Simulation summary

Formula  Case  Theory  Remark  Result
gallium antimonide  Sb vacancy neighboring interstitial H (V_Sb–Hᵢ), charge +2, C3v symmetry, local vibrational mode: the highest of 2, mainly a stretch of Ga-H  r²SCAN  -  harmonic wavenumber 1740 cm-1; harmonic wavenumber (64-site cell, one k-point) 1731 cm-1; harmonic wavenumber (D in place of the defect's H) 1239 cm-1
HF- and H₃O⁺-induced rupture of the Si-O linkage in the Si(CH₂NH₂)(OH)₂-OSiH₃ cluster (a model of a low-k film or a silane monolayer) in aqueous solution  explicit solvation by 3 extra waters, 1 molar etchant in preassociated form, associative channel  PBE0-D3(BJ)/SMD//B3LYP-D4  this method missed its lab check; in ωB97M-V/SMD it lies below a neighboring minimum, so is no barrier from that side  Gibbs energy of the second transition state relative to the separated reactants (H transfer, 25 °C) -39.1 kJ/mol
diffusion of the interstitial N along the coincidence interface of C54 TiSi2(001) with Ru(0001)  matched at 1:3 surface cells, rotated by 29.9°, Ru strained by 2% and 1.4%, with a the shortest axis and c the longest  GGA-PBEsol  the same calculation in r2SCAN missed its lab check; an idealized interface  segregation energy from the same defect in bulk TiSi2 (negative if bound) -0.33 eV
perovskite BaTiO3 with 1 Ca for Ba and 1 Zr for Ti in 8 formula units  one quasi-random cell, stress-free, space group R3m, pseudocubic axes a ≤ b ≤ c  DFT-LDA  not checked against measurements; the cell is polar, so this may be a frozen ferroelectric's response; includes local shifts around the defects  ionic polarization from formal charges 21.9 μC/cm²
pristine (111) facet of bixbyite-phase Y₂O₃  etch step *Y + *OH + HCl(g) → *Y-Cl + H2O(g) (HCl turning OH into H2O; once the site has reacted with 1 HCl), supercell cross-section 1.94 nm²  transition-state theory on RPBE//r²SCAN+rVV10  not checked against measurements  log10 of the rate of crossing the barrier in s⁻¹ (from the gas at 1 Torr, per free site, 25 °C) -7.5; log10 of the rate of crossing the barrier in s⁻¹ (from the gas at 1 Torr, per free site, 250 °C) -3.1; log10 of the rate of crossing the barrier in s⁻¹ (from the gas at 1 Torr, per free site, 600 °C) -0.6
reaction Ni(CH2CHCH2)(Cp)* → Ni(CH2CHCH)(Cp)* + H* on Al/Ni-terminated NiAl(110) precovered with 5.3 CH3 per nm²  cell cross-section 0.94 nm^2  RPBE//rev-vdW-DF2  the reactant is unbound in this method, so this means little  activation barrier from the adsorbed reactant 1.68 eV
a free-standing (100) film of 6 cation layers cut from polar orthorhombic (Pca21) ZrO2  polar axis c, with 1 H2O taken up on each face per 26 Å² cell  r²SCAN+rVV10  this method missed its lab check; the bare film is only metastable  energy change from the bare film (per H2O taken up, negative if favorable) -1.999 eV
amorphous oxide of In and Zn in the atomic ratio 1:2  In atom (bonded to 5 O; to 6 O without the defect; 2.51 Å from the defect) at an O vacancy holding one H (charge +1; as H on metal; the missing O was bonded to 3 In and 2 Zn; nearest metals Zn at 1.9 Å, In at 2.1 Å, In at 2.5 Å, In at 2.7 Å and Zn at 2.7 Å)  r²SCAN  not checked against measurements; a learned potential made the glass; without the cell's charged background, about 0.2 eV higher per unit of positive charge; with the core hole its sign may differ  initial-state In 1s binding-energy shift (relative to its element's mean in the defect-free film) 0.41 eV; initial-state In 1s binding-energy shift (relative to the same atom without the defect) 0.50 eV